Simulation summary

Calculations on a single calcium impurity atom in orthorhombic Ti<sub>3</sub>SiN in Cmcm with LDA yield a ΔH<sub>sol</sub>(Ca on Ti site) of 1.95 eV, a heat of solution of calcium on the titanium sublattice at the solubility limit of 2.24 eV and a change in supercell volume on replacing one titanium atom with calcium of 9.0 Å3.